optB88-vdW//rev-vdW-DF2 run on AlH(CH3)2* dissociation to AlH(CH3)* + CH3* on Rh-precovered RhAl(110) (Al/Rh termination, 15.8 Rh adatoms nm⁻²), 1.01 nm² surface supercell (remark: the same calculation in rev-vdW-DF2 missed its lab check on clean surfaces' barriers; a bond is so stretched that an adsorbate may be little more than its pieces; a pose with a barely broken bond is lower; an adsorbed state may be short-lived; the barrier may be far too high, as the top wasn't joined to the reactant; no saddle, as the path falls straight to the products) finished: proposed-path peak energy vs. separately adsorbed products = 0.61 eV
RPBE//rev-vdW-DF2 run on dissociation of adsorbed SiH3CH3 into adsorbed SiH2CH3 and H on the Cl-covered, Si-terminated NbSi2(10-12) surface (9.1 Cl nm⁻²), 1.53 nm² surface supercell (remark: the surface itself rearranges; the layer rearranges into a higher form than its reference, and a lower one may exist; the layer rearranges into a lower form than its reference; the layer has a lower arrangement that the search missed; the search may have missed a lower arrangement of the layer; may include a further rebuilding of the surface; the barrier may be far too high, as the top wasn't joined to the reactant; getting through the layer probably has a higher barrier; no saddle, as the path falls straight to the products) finished: proposed-path peak energy vs. separately adsorbed products = 0.27 eV